DFT results

According to DFT (r2SCAN), GaAu2Sr2 (C2/c, monoclinic) has a quadrupole coupling size (Au) of 414 MHz and a highest NQR line (Au) of 209 MHz.
At the DFT (r2SCAN) level, InAuBaGe2 (I4mm, tetragonal) shows a quadrupole coupling size (Au) of 23.8 MHz and a highest NQR line (Au) of 11.9 MHz.
At the DFT (r2SCAN) level, CuNiCa3 (P2_1/m, monoclinic) shows a quadrupole coupling size (Cu) of 7.89 MHz and a highest NQR line (Cu) of 3.97 MHz.
According to DFT (r2SCAN), IrMgF6 (P312, trigonal) has a quadrupole coupling size (Ir) of 909 MHz and a highest NQR line (Ir) of 455 MHz.